Computed values

Q: What does DFT (PBEsol) give for Cu2SnSiS4 (I-42m, #121) (remark: without LO-TO splitting)?
A: The highest optical phonon frequency at Γ is 494 1/cm.